Task: estimate the GLLB-SC result for BaLiBi [P63/mmc] (+5.4% shear, axes [0001] and [1-100]) (remark: doubtful).
Answer: effective mass of electrons 0.35 mₑ

Task: estimate the PBEsol result for Y2Pd2O5 [P42/m].
Answer: effective mass of electrons 1.38 mₑ

Q: What does r2SCAN give for K2NaAg3C6 [C2/m]?
A: The effective mass of electrons is 0.49 mₑ.

Q: What does r2SCAN give for Ag3HfF7 [Cm] (uniaxially strained by +1.2% along [100])?
A: The effective mass of electrons is 0.65 mₑ.

Task: estimate the PBEsol result for Hg3Be2S5 [R3m] (uniaxially strained by -2% along [0001]) (remark: doubtful: the gap is so narrow that the bands may be inverted).
Answer: effective mass of electrons 0.07 mₑ

Q: What does LDA give for C5H6N2O5 [P-1] (P = 2 GPa) (remark: doubtful)?
A: The effective mass of electrons is 3.40 mₑ.

Task: estimate the r2SCAN result for Rb4O8ICl3 [Imm2].
Answer: effective mass of electrons 0.90 mₑ

Task: estimate the mBJ result for Cs2SrSnGeTe4 [Cm].
Answer: effective mass of electrons 0.40 mₑ

Q: What does PBEsol give for CaMgMo2N6 [P1] (biaxially strained by +1% in the (010) plane) (remark: doubtful: it relaxed to a cell whose proportions differ from the given one's by over 8%)?
A: The effective mass of electrons is 0.73 mₑ.

Task: estimate the vdW-DF2 result for BaSr2Mg3O6 [C2].
Answer: effective mass of electrons 0.40 mₑ

Task: estimate the rVV10 result for C5H5BrClN [Pca21].
Answer: effective mass of electrons 3.42 mₑ

Q: What does PBEsol give for ordered Hg0.25Zn0.75S0.5Se0.5 [R3m] (remark: doubtful: the gap is so narrow that the bands may be inverted)?
A: The effective mass of electrons is 0.06 mₑ.